When a surface Ta atom (bonded to 5 O, and to Cl of the adsorbate; 1.9 Å below the adsorbate-free surface's top heavy atom) beside reacted HCl (split into Cl (on Ta) and H (on O)) on amorphous Ta2O5 surface at a coverage of 4.7 OH per nm² (adsorption density 0.79 nm⁻²) is calculated with r²SCAN ΔSCF on r²SCAN+rVV10 geometries (remark: its lab check passed, but had no case like this; one small patch, and a learned potential made the glass; the surface is metastable, as it has a lower form; other products may be lower; less sure for a transition metal in a compound), the Ta 4f7/2 relative binding energy (substrate line set to zero) is 0.04 eV, the initial-state term of ΔEB(Ta 4f7/2) relative to the substrate line is -0.08 eV and the screening component of the substrate-referenced tantalum 4f7/2 binding-energy shift is 0.12 eV.

We ran r²SCAN ΔSCF on r²SCAN+rVV10 geometries on a surface Ta atom (bonded to 5 N, and to S of the adsorbate; 0.7 Å below the adsorbate-free surface's top heavy atom) beside intact adsorbed H2S on clean cubic TaN(100) in a distorted geometry (adsorption density 0.65 nm⁻²) (remark: its lab check passed, but had no case like this; the thin slab distorts; the surface is metastable, as it has a lower form; the slab is probably too thin, so it may be 0.4 eV off; at best metastable, as a reacted form is lower) and found that its Ta 4f7/2 relative binding energy (substrate line set to zero) is -0.14 eV, its initial-state term of ΔEB(Ta 4f7/2) relative to the substrate line is -0.25 eV and its screening component of the substrate-referenced tantalum 4f7/2 binding-energy shift is 0.11 eV.